Computed values

one Mg adatom at the A step of Co(0001), the step with a square microfacet by RPBE (remark: the program warned about an electronic state) → distance to the nearest Co atom (at the step's foot) 2.60 Å, Bader charge (at the step's foot) 1.24 e, magnitude of its Hirshfeld spin moment (at the step's foot) 0.11 μB
single Cr adatom on bare CoSi2(111), ending in a Si-Co-Si trilayer by r2SCAN+rVV10 (remark: functionals disagree on its spin) → distance to the nearest Co atom (at the easiest hop's saddle) 2.43 Å, height above the clean surface's outermost atom (at the easiest hop's saddle) 1.65 Å, Bader charge (at the easiest hop's saddle) 0.67 e, magnitude of its Hirshfeld spin moment (at the easiest hop's saddle) 4.32 μB
single Cu adatom on 1 ML pseudomorphic Co/Rh(111) by DFT-PBEsol (remark: the added element's arrangement is assumed) → distance to the nearest Co atom (at the easiest hop's saddle) 2.29 Å, height above the clean surface's outermost atom (at the easiest hop's saddle) 1.68 Å, Bader charge (at the easiest hop's saddle) -0.07 e, magnitude of its Hirshfeld spin moment (at the easiest hop's saddle) 0.09 μB